amorphous SiO₂ with 4.1 Si-CH₃ groups/nm², surface Si atom (bonded to 2 O and C, and to C of the adsorbate; 2.2 Å below the adsorbate-free surface's top heavy atom) beside reacted AlEt3 (split into C4H10Al (on O) and C2H5 (on Si)), surface coverage 0.69 nm⁻²
functional: r²SCAN+rVV10
remark: one small patch, and a learned potential made the glass; other products may be lower
shortest Si–O bond length: 1.64 Å
maximum Si–O bond length: 1.65 Å
internuclear distance of the silicon-carbon bond: 1.83 Å
surface–adsorbate Si–C bond length: 1.88 Å

a regular Ga-O bond near the interface of amorphous Al2O3 on amorphous InGa3Zn2O8, 0.9 Å into the amorphous InGa3Zn2O8 from interface 2, total charge 0, reaction: Ga-O + H2 → Ga-H + H-O
functional: DFT-r2SCAN
remark: one path at one site in one model; not checked against measurements
EIS relative to neutral site + H₂(g): 0.55 eV
ETS − E(site⁰) − E(H₂, gas): 1.51 eV
final-state energy on the reaction path, measured from the unreacted neutral site and isolated H₂: 1.22 eV

a-InGaZnO (In:Ga:Zn = 4:1:1), In atom (bonded to 5 O; 2.61 Å from the defect) at an O vacancy holding two H (charge +2; as one H on metal and a hydroxyl; the missing O was bonded to 3 In and 1 Ga; nearest metals In at 2.2 Å, In at 2.2 Å, In at 2.3 Å, Ga at 2.4 Å and In at 3.1 Å)
functional: HSE06 on r²SCAN geometries
remark: such values missed their lab check, which had only other elements; a learned potential made the glass
indium-115 quadrupolar coupling C_Q: 69 MHz

cyclo[C(C(CH)(CH₃))CCHC(CH₃)(O)CHCH]* + O* → cyclo[C(C(C)(CH₃))CCHC(CH₃)(O)CHCH]* + OH* on Ru(101̄1)
functional: rev-vdW-DF2
C-H bond length in the transition state (breaking bond): 1.42 Å
H-O bond length in the transition state (forming bond): 1.32 Å
magnitude of the TS imaginary frequency with the slab atoms held fixed: 1698 cm-1
q_Bader(ads) at the TS: -2.09 e
ZPE difference between transition state and initial state: -0.16 eV

clean W(110) surface, reaction HfCl4 → HfCl3* + Cl* at a full inhibitor layer of CF3COOH (bound by CF3COOH → C2OF3* + O* + ½ H2; 3.4 per nm²), 1.48 nm² supercell, gas pressure 10 Pa
functional: transition-state theory on optB88-vdW//r²SCAN+rVV10
remark: not checked against measurements; from a constrained structure, not a true saddle; with estimated vibrations
Arrhenius activation energy at 250 °C, relative to the adsorbed state: 0.10 eV
log10 of the first-order rate constant for reaction of the adsorbed species, in s⁻¹, at 250 °C: 12.1
base-10 logarithm of the reverse rate coefficient in s⁻¹ at 250 °C: 8.3
log10 of the gross forward rate per site in s⁻¹ at 250 °C, not corrected for the reverse reaction: 4.1

gas-phase dissociative electron attachment e⁻ + Sn(acac) → Sn⁻ + acac, acac: acetylacetonato
functional: CCSD(T)//ωB97X-D3(BJ)
remark: not checked against measurements
thermochemical onset at 0 K: 2.31 eV

unsupported 2-cation-layer (111) slab cleaved from ferroelectric o-HfO₂ (Pca21), polarization along c, H₂O adsorbed on both sides, 4 per side per 45 Å² surface cell
functional: r²SCAN+rVV10
remark: not checked against measurements
ECoN in cation layer 1 (numbered from the positive face of the polarization): 6.4
ECoN in cation layer 2 (numbered from the positive face of the polarization): 6.5

amorphous In-Ga-Zn oxide (In:Ga:Zn = 4:2:3), H atom (neighbours Zn at 1.75 Å (which has 3 O), In at 1.96 Å (3 O); nearest O at 2.61 and 2.67 Å) at an O vacancy holding one H (charge 0; as H on metal; the missing O was bonded to 2 In and 1 Zn; nearest metals In at 1.8 Å, Zn at 2.0 Å, In at 2.2 Å, In at 3.5 Å and Ga at 3.5 Å)
functional: HSE06 on r²SCAN geometries
remark: not checked against measurements; a learned potential made the glass; it may ionize in a larger cell; this form is never the stable one in HSE06
Fermi contact term of the ¹H hyperfine interaction: 370 MHz
¹H hyperfine interaction along the principal axis of weakest coupling: 366 MHz
second-strongest principal hyperfine coupling to the hydrogen-1 nucleus: 367 MHz
largest-magnitude principal value of the ¹H hyperfine tensor: 375 MHz

glassy InGaZnO₄, Ga atom (bonded to 4 O; 2.89 Å from the defect) at an O vacancy (charge 0; the missing O was bonded to 2 Ga and 1 Zn; nearest metals In at 2.1 Å, Zn at 2.1 Å, Ga at 2.2 Å, Ga at 2.9 Å and In at 3.2 Å)
functional: DFT-r2SCAN
remark: not checked against measurements; a learned potential made the glass; with the core hole its sign may differ
Ga 1s XPS binding energy shift (initial-state approximation) referenced to the mean of all Ga sites in the defect-free film: 0.29 eV
initial-state contribution to the Ga 1s binding energy shift, referenced to the same atom with no defect present: 0.32 eV

glassy Ga₂O₃, Ga atom (bonded to 4 O; 3.91 Å from the defect) at interstitial H (charge +1; as a hydroxyl; nearest metals Ga at 2.4 Å, Ga at 2.5 Å, Ga at 2.6 Å, Ga at 2.7 Å and Ga at 3.2 Å)
functional: DFT-r2SCAN
remark: not checked against measurements; a learned potential made the glass; without the cell's charged background, about 0.2 eV higher per unit of positive charge; with the core hole its sign may differ
Ga 1s XPS binding energy shift (initial-state approximation) referenced to the mean of all Ga sites in the defect-free film: 0.43 eV
initial-state contribution to the Ga 1s binding energy shift, referenced to the same atom with no defect present: 0.08 eV

AlN constrained to the flat-layered hexagonal structure with Sc (33.3% of total cations) segregated to every second cation layer along [0001], Al₃₂Sc₁₆N₄₈ cell at its equilibrium lattice parameters
functional: DFT (LDA)
lattice parameter a: 3.415 Å
lattice constant c: 4.234 Å

amorphous Si₃N₄ with 4.3×10¹⁴ cm⁻² NH₂ and 4.3×10¹⁴ cm⁻² NH, bis(cyclopentadienyl)dimethylhafnium adsorbed, 1.16 nm² supercell, gas pressure 10 Pa
functional: transition-state theory on r²SCAN+rVV10
remark: not checked against measurements; one patch of a glass that a learned potential made; the slab has a lower form
common logarithm of the fraction of sites occupied by the intact molecule at equilibrium at 250 °C, disregarding reactions: -6.3

O at an interstitial site in amorphous In-Zn oxide (In:Zn = 1:3 at. ratio), at a site where it rests at charge 0 as a peroxide ion, with O bonded to Zn at 2.07 Å, In at 2.28 Å, In at 2.41 Å, and O bonded to Zn at 2.05 Å, Zn at 2.10 Å, In at 2.22 Å
functional: DFT-r2SCAN
remark: a learned potential made the glass; not checked against measurements, and a related check on crystals missed; a single hole may be bound too weakly; one site in one model; includes a lasting rearrangement of the glass
effective electron–electron correlation energy U: 0.05 eV

clean Cu(111) surface, reaction Ru(tmm)(CO)3 → Ru(tmm)(CO)2* + CO* (Ru(tmm)(CO)3 = tricarbonyl(trimethylenemethane)ruthenium) at a full inhibitor layer of ethanol (bound by EtOH → C2H5O* + ½ H2; 4.7 per nm²), 1.48 nm² supercell, gas pressure 10 Pa
functional: transition-state theory on rev-vdW-DF2//r²SCAN+rVV10
remark: not checked against measurements; the inhibitors move aside, over an unknown barrier; the top may be a constrained point on the way into the layer; with estimated vibrations
Arrhenius activation energy at 250 °C, relative to the adsorbed state: 1.46 eV
log10 of the first-order rate constant for reaction of the adsorbed species, in s⁻¹, at 250 °C: -1.0
base-10 logarithm of the reverse rate coefficient in s⁻¹ at 250 °C: 8.2
log10 of the gross forward rate per site in s⁻¹ at 250 °C, not corrected for the reverse reaction: -12.6

gas-phase dissociative ionization e⁻ + SnH3(NMe2) → SnH2(NMe2) + H⁺ + 2 e⁻
functional: ωB97M-V//ωB97X-D3(BJ)
remark: not checked against measurements
thermochemical onset at 0 K: 16.45 eV

Cu₂O(100) model of the Cu native oxide, with 5.6 bridging OH sites per nm², reaction O-H* + Ru(EtCp)(NC4H4) → O-Ru(EtCp)* + pyrrole (Ru(EtCp)(NC4H4) = (ethylcyclopentadienyl)(pyrrolyl)ruthenium), 1.43 nm² supercell, gas pressure 10 Pa
functional: transition-state theory on rev-vdW-DF2//r²SCAN+rVV10
remark: this method missed its lab check on sticking probabilities; a higher saddle may lie on the way
Arrhenius activation energy at 250 °C, relative to the adsorbed state: 1.27 eV
log10 of the first-order rate constant for reaction of the adsorbed species, in s⁻¹, at 250 °C: 0.5
base-10 logarithm of the reverse rate coefficient in s⁻¹ at 250 °C: 11.1
log10 of the reaction probability at 250 °C: -9.2

CoH(PF₃)₄ + H → Co(PF₃)₄ + H₂ reaction with all species adsorbed on Co/Si-terminated CoSi(100)
functional: rev-vdW-DF2
Co-H bond length in the transition state (breaking bond): 2.03 Å
H···H distance in the TS, forming bond: 0.94 Å
magnitude of the TS imaginary frequency with the slab atoms held fixed: 548 cm-1
q_Bader(ads) at the TS: -0.56 e
ZPE difference between transition state and initial state: 0.00 eV

the gas-phase dissociative electron attachment e⁻ + VO2Cl → VOCl⁻ + O
functional: CCSD(T)//ωB97X-D3(BJ)
remark: not checked against measurements; a large triples correction
thermochemical onset at 0 K: 4.06 eV

I⁻ formation from gas-phase BI by electron attachment with loss of atomic B
functional: PBE0-D3(BJ)//ωB97X-D3(BJ)
remark: not checked against measurements
thermochemical onset at 0 K: 0.51 eV

Ni₂Ga₃ (P3̄m1)
functional: DFT-r2SCAN
remark: not checked against measurements
Fermi surface area (both spin channels included): 23.0 Å⁻²
average Fermi velocity: 8.32 ×10⁵ m/s
electronic density of states at the Fermi energy, N(EF): 0.265 states/(eV atom)

gallium(III) phosphide, substitutional oxygen on the phosphorus site (O_P), charge state +1
functional: PBEsol (partly with r²SCAN force constants) + T-matrix
remark: not checked against measurements; the defect's scattering is probably a little low; a weak resonance can come from the cell's size; rough, as an atom is too loosely held to be harmonic
resonance frequency for phonon scattering: 1.3 THz

Ga–As oxidation by H₂O₂(aq) in GaAs modeled as the GaCl₂(H₂O)-AsH₂ cluster, with 3 extra water molecules treated explicitly, 1 mol L⁻¹ etchant, oxidation via a multistep mechanism
functional: ωB97M-V/SMD//B3LYP-D4
remark: this method missed its lab check; B3LYP-D4 and ωB97M-V disagree, so the saddle may be misplaced; probably too high, as this functional overestimates saddles with a long O-O bond; the metal has fewer neighbors than in many solids, so may react far more easily than its film; the metal may hold too few waters; ωB97M-V's barriers on metals are below measured ones
gas-phase electronic energy term in the Gibbs free energy barrier ΔG‡ at 25 °C: -24.3 kJ/mol
continuum solvation term of the activation Gibbs energy ΔG‡ at 25 °C: 76.6 kJ/mol
ΔZPE‡ at 25 °C: -0.8 kJ/mol
thermal enthalpy component of the free energy barrier at 25 °C: -0.6 kJ/mol
entropy term (-TΔS) of the free energy barrier at 25 °C: 55.4 kJ/mol

gas-phase reaction [Zr(NHMe)4]2 → 2 Zr(NHMe)4
functional: ωB97M-V//PBE0-D3(BJ)
remark: not checked against measurements
reaction enthalpy for dissociation at 298 K: 168.6 kJ/mol
Gibbs energy change on reaction at 298 K and 1 bar: 90 kJ/mol
Gibbs energy change on reaction at 500 K and 1 bar: 39 kJ/mol
Gibbs energy change on reaction at 700 K and 1 bar: -10 kJ/mol

[Fe(CN)(H₂O)₅]⁺ in aqueous solution, octahedral, quintet, ligand bound by 1 C; ligand, in any protonation state: cyanide
functional: B3LYP-D4/C-PCM with no outer waters
Fe–C bond distance to the ligand: 2.118 Å
shortest iron–water bond length: 2.175 Å
max. iron–water bond length r(Fe–Ow): 2.204 Å

TiO₂:Al (rutile, 2 Al_Ti + 1 V_O in 16 f.u.), lowest-energy configuration found, (110) film strained 50% of the way to the SnO₂ lattice, space group Cm, ideal rutile axes with a ≤ b
functional: DFT-PBEsol
remark: the same calculation in r2SCAN+rVV10 missed its lab check; the rutile cell can't hold a distortion that may lower it; for one orientation of the dopants; the cell is polar, so this may be a frozen ferroelectric's response; r2SCAN+rVV10 missed a lab check of how strain shifts anatase's soft mode; undoped rutile TiO2 comes out much too soft
soft phonon frequency for polarization along a: 57 cm-1
soft-mode frequency (E ∥ b): 57 cm-1
soft-mode frequency along the c axis: 62 cm-1
soft-mode fraction of the ionic dielectric tensor component ε_ion,aa: 0.50
relative contribution of the soft mode to the lattice dielectric constant along b: 0.50
ratio of the soft-mode dielectric strength to the ionic permittivity along c: 0.41

amorphous ternary oxide containing indium and gallium in a mole ratio of 3 to 1, O atom (bonded to 2 In and 1 Ga; to 3 In and 1 Ga without the defect; 1.68 Å from the defect) at interstitial H (charge +1; as a hydroxyl; nearest metals In at 2.5 Å, In at 2.7 Å, In at 2.7 Å, In at 2.9 Å and In at 3.0 Å)
functional: LAK on r²SCAN geometries
remark: such values missed their lab check; a learned potential made the glass; includes a lasting rearrangement of the glass
C_Q(¹⁷O): 2.92 MHz

titanium disilicide (Fddd), freestanding (001) thin film (t = 2.98 nm), a < b < c, 14 atomic layers thick, T = 300 K, transport along [100]
functional: RPBE on rescaled r²SCAN geometries
remark: not checked against measurements
ballistic conductance per width G/W at -0.2 eV relative to the Fermi level: 24.6 G₀/nm
ballistic conductance per width G/W at -0.1 eV relative to the Fermi level: 23.0 G₀/nm
ballistic conductance per width G/W at +0.1 eV relative to the Fermi level: 21.7 G₀/nm
ballistic conductance per width G/W at +0.2 eV relative to the Fermi level: 22.3 G₀/nm

Ti(0001)-supported Co6 cluster, lowest-energy isomer identified, without surface reaction
functional: DFT-PBEsol
remark: the same calculation in r2SCAN+rVV10 missed its lab check; includes a change of the slab's own moment; a larger cell may hold a lower, longer shape; the program warned about an electronic state; the slab's magnetism may be an artefact; its magnetic state differs between methods
energy gain per atom on clustering of isolated adatoms (positive if clustering is favourable): 0.07 eV
dissociation energy for loss of one atom as an isolated adatom: 0.11 eV

NH₃ on mono-Cl-terminated Ge(100)-(2×1), both dimer atoms carrying one Cl each, adsorbed without dissociation, 0.78/nm²
functional: r²SCAN+rVV10
remark: not checked against measurements
adsorption energy, negative when adsorption is favourable: -0.46 eV

aqueous deprotonation step [BF₃(OH)]⁻ → [BOF₃]²⁻ + H⁺
functional: DLPNO-CCSD(T)/CBS//B3LYP-D4 plus ωB97M-V/SMD solvation with no outer waters and a literature proton hydration energy
remark: the same calculation in ωB97M-V/SMD missed its lab check; the method's mean absolute error on like measurements is 4.4 log units
ionisation constant pKa at 25 °C: 29.8

LuCuSi (P6₃/mmc), relaxed using the r2SCAN functional
functional: r²SCAN + spin-orbit coupling
Sharvin conductance per unit area through the (0001) plane: 0.233 ×10¹⁵ S/m²
Sharvin conductance per unit area through the (101̄0) plane: 0.336 ×10¹⁵ S/m²
Sharvin conductance per unit area through the (112̄0) plane: 0.343 ×10¹⁵ S/m²
Sharvin conductance per unit area through the (101̄1) plane: 0.325 ×10¹⁵ S/m²

dissociation of adsorbed SiClI₂ into SiClI* and I* on Si-terminated TaSi₂(101̄2)
functional: harmonic transition-state theory on rev-vdW-DF2
remark: this method missed its lab check on barriers; the surface itself rearranges
log10 of the reverse reaction rate per site in s⁻¹ at unit coverages and 300 °C: 8.3